Calculated properties

compound & space group & case & functional & result \\
\hline
YNa$_{2}$AsO$_{4}$ & P2/m & - & vdW-DF2 & calculated smallest direct gap 2.049 eV \\
AgHg$_2$ScSe$_3$S & No. 8 & at the lattice parameters of AgHg$_2$GaSe$_3$S & DFT-r2SCAN & mean distance to the nearest neighbour 2.514 Å; mean distance from the Sc site to its 4 nearest neighbours 2.524 Å \\
AuCs$_{2}$I & R3m & - & PET-MAD-S 1.6 (machine-learned potential) & shear modulus (Hill average) 4.93 GPa; Young's modulus (Hill average) 12.46 GPa; elastic constant C11 13.17 GPa; elastic constant C12 6.04 GPa; elastic constant C13 6.20 GPa; elastic constant C33 15.91 GPa \\
Co$_{3}$FeCa$_{2}$Si$_{2}$P$_{2}$ & C2 & (001) in-plane biaxial strain of +1.2% & optB88-vdW & volume 14.9 Å³ per atom \\